DFT results

TiNiSi-type MnCoSi, +1.5% shear strain between [010] and [100] by DFT-PBE → density of states within about 0.4 eV of the Fermi level 0.650 states/eV per atom, spin polarisation near the Fermi level -24.76 %, largest spin moment on one atom 2.931 μB, energy relative to the unstrained cell 0.934 meV/atom, shear stress 1.660 GPa [observed: unstrained MnCoSi (TiNiSi type, Pnma): ordered moment 3 μB (for Mn, approximate)]
Ba₂ZrTiO₆ in P4/mmm, +2% uniaxial strain along [001], other dimensions held by DFT-r2SCAN → energy relative to the unstrained cell 4.629 meV/atom, uniaxial stress, positive in tension 5.681 GPa
KNbO₃ in Pm3̄m, -0.8% uniaxial strain along [111] by GW (G₀W₀@PBE) → calculated band gap 2.4 eV
NiPS₃ in C2/m by rev-vdW-DF2 (remark: doubtful) → mean electron effective mass 1.23 electron masses
tetradymite-type Sb₂SeTe₂, +1.5% uniaxial strain along [11-20] by PET-MAD-S 1.6+D3(BJ) (machine-learned potential) → energy relative to the unstrained cell 1.044 meV/atom, uniaxial stress, positive in tension 0.727 GPa
Sb2MnFeO6 in R3 by DFT-PBEsol (remark: not the ground state; doubtful) → density of states within about 0.2 eV of the Fermi level 0.482 states/eV per atom, spin polarisation near the Fermi level -95.33 %
MoS₂, 2D slab by DFT-r2SCAN → calculated smallest direct gap 1.773 eV
PbSi₃C₂Ge₂ in Cmm2, at 5 GPa by DFT-r2SCAN → lattice constant a 6.256 Å, lattice constant b 7.803 Å, lattice constant c 5.284 Å, density 5.933 g/cm³, mean distance to the nearest neighbour 2.079 Å, mean distance from the Pb site to its 2 nearest neighbours 2.453 Å
MgZnO₂ in P3m1, +3% biaxial strain in the (0001) plane, other dimensions held by GLLB-SC → mean electron effective mass 0.32 electron masses
PtPdZn₂ in Pmmm, -1% biaxial strain in the (001) plane by DFT-PBEsol → lattice constant a 2.817 Å, lattice constant b 3.386 Å, lattice constant c 5.749 Å, density 13.09 g/cm³, mean distance to the nearest neighbour 2.629 Å, shortest distance from Pt to its first shell of neighbours 2.632 Å
LiCu₃Al₄O₈ in C2, -0.5% biaxial strain in the (010) plane by DFT-PBEsol → mean electron effective mass 0.63 electron masses
MgYLuGe2 in Cmmm by SevenNet-l3i5 (machine-learned potential) → volume 22 Å³ per atom
GaAlO₃ in R3c, +3% uniaxial strain along [0001], other dimensions held by SevenNet-l3i5 (machine-learned potential) → energy relative to the unstrained cell 9.577 meV/atom, uniaxial stress, positive in tension 10.77 GPa
SnSi₃ in C2 by DFT-PBE → density of states within about 0.2 eV of the Fermi level 0.197 states/eV per atom
Ti2IrPdSi4 in Pm, -1.5% uniaxial strain along [010] by PET-OMat-S (machine-learned potential) → energy relative to the unstrained cell 0.920 meV/atom, uniaxial stress, positive in tension -1.383 GPa
GeSi₂ in C2/m, +3.6% uniaxial strain along [100], other dimensions held by DFT-PBEsol (remark: doubtful) → energy relative to the unstrained cell 14.17 meV/atom